{"formula": "Ag3Au5S4", "sg": "P2/m", "xc": "PBEsol", "atomic volume [Å³ per atom]": 20.9}
{"formula": "BaNiO₆SrW", "sg": "F-43m, #216", "xc": "r2SCAN+U", "ρ_calc [g/cm3]": 7.32, "E_hull (compound itself excluded from the hull) [meV atom⁻¹]": 9}
{"formula": "sodium palladium carbide Na₂PdC₂", "sg": "P-3m1, #164", "xc": "r2SCAN+rVV10", "bulk modulus B [GPa]": 51}
{"formula": "calcium gold fluoride CaAuF₇", "sg": "P-1, #2", "xc": "r2SCAN", "ρ_calc [g/cm3]": 5.11, "E_hull (compound itself excluded from the hull) [meV atom⁻¹]": -30, "cohesive energy [eV per atom]": 3.40}